First-principles data

Q: What does r2SCAN on HSE06 geometries give for a zirconium–tungsten defect pair (ZrHf–WHf) in monoclinic HfO$_{2}$ (charge 0, spin 1, about C1 symmetry, nucleus: Hf with 7 O at 2.04 to 2.24 Å, 3.4 Å from the atom with the most spin)?
A: The net spin on the atom (in its Voronoi cell) is 0.005 electrons.

Q: What does r2SCAN on HSE06 geometries give for substitutional sulfur on the silicon site (SSi) in 4H-SiC (4H polytype, charge -1, spin 1/2, on the quasi-cubic site of Si, about Cs symmetry, nucleus: C with 3 Si at 1.86 to 1.88 Å and 1 S at 1.92 Å, with the most spin, mean of 2 alike)?
A: The net spin on the atom (in its Voronoi cell) is 0.196 electrons.